When an iron atom occupying an aluminum lattice site (site 2 of 4) in ordered AlSe₀.₅S₀.₅ in R3m, No. 160 (dopant: Fe, 6.25%) is calculated with PBE+D3(BJ) (remark: doubtful: the moment doesn't fit the electron count, so bands are partly filled on this k-mesh), the net spin magnetic moment per cell is 3.171 μB and the largest local spin magnetic moment μ_spin is 2.793 μB.
We ran mBJ on N substituting for O (site 2 of 2) in BaSrTi2O6 in I4mm (8.33% N) and found that its net spin magnetic moment per cell is 1 μB and its largest local spin magnetic moment μ_spin is 0.576 μB.
We ran DFT (PBEsol) on a selenium atom occupying a nitrogen lattice site (next to 6 Al) in ordered Al₀.₇₅Ga₀.₂₅N in Pm3̄m, No. 221 (1 out of 16) (remark: doubtful) and found that its net spin magnetic moment per cell is 0.339 μB and its largest local spin magnetic moment μ_spin is 0.018 μB.
When an antimony atom occupying a selenium lattice site (site 1 of 4) in ordered MoSeTe₀.₂₅S₀.₇₅ in Cm, No. 8 (1 out of 8) is calculated with DFT-LDA (remark: doubtful), the net spin magnetic moment per cell is 0.049 μB and the largest local spin magnetic moment μ_spin is 0.008 μB.
When a titanium atom occupying a tantalum lattice site in ferroelectric LiO₃Ta in R3c, No. 161 (1 out of 8) is calculated with DFT (PBEsol) (remark: doubtful), the net spin magnetic moment per cell is 0.999 μB and the largest local spin magnetic moment μ_spin is 0.109 μB.
We ran DFT-LDA on P substituting for Se (site 2 of 5) in W4Se5Te3 in P3m1 (20% P) (remark: doubtful) and found that its net spin magnetic moment per cell is 0.000 μB and its largest local spin magnetic moment μ_spin is 0.000 μB.
We ran DFT-LDA on a neutral P vacancy (next to 1 Al and 3 Ga) in GaAlNP in P3m1 (under -1% of biaxial strain in the (0001) plane (on the ordered crystal's own axes), 32-atom cell) (remark: doubtful) and found that its net spin magnetic moment per cell is 0.329 μB and its largest local spin magnetic moment μ_spin is 0.034 μB.
We ran r2SCAN+D3(BJ) on a bromine atom occupying a selenium lattice site (next to 3 Mo) in ordered Mo₀.₇₅W₀.₂₅SSe in R3m, No. 160 (1 out of 8) and found that its net spin magnetic moment per cell is 1 μB and its largest local spin magnetic moment μ_spin is 0.288 μB.
We ran DFT (PBE) on a silver atom occupying a zinc lattice site (site 3 of 3) in ordered Mg₀.₃₇₅Zn₀.₆₂₅Te in Pmm2, No. 25 (1 out of 10) (remark: doubtful) and found that its net spin magnetic moment per cell is 0.284 μB and its largest local spin magnetic moment μ_spin is 0.054 μB.
We ran LAK on Sb substituting for S in rock-salt CdS in Fm-3m (1 in 16) (remark: doubtful: the moment doesn't fit the electron count, so bands are partly filled on this k-mesh) and found that its net spin magnetic moment per cell is 0.772 μB and its largest local spin magnetic moment μ_spin is 0.142 μB.
When a tin atom occupying an arsenic lattice site (next to 1 Ga and 3 In) in ordered In₀.₅Ga₀.₅As in P3m1, No. 156 (1 out of 18) is calculated with HSE06 hybrid DFT (remark: doubtful), the net spin magnetic moment per cell is 1 μB.
We ran PBEsol+D3(BJ) on a neutral phosphorus monovacancy (next to 3 Al and 1 In) in Al₂InP₃ in P3m1, No. 156 (24 atoms/cell) (remark: doubtful: the moment doesn't fit the electron count, so bands are partly filled on this k-mesh) and found that its net spin magnetic moment per cell is 0.778 μB and its largest local spin magnetic moment μ_spin is 0.128 μB.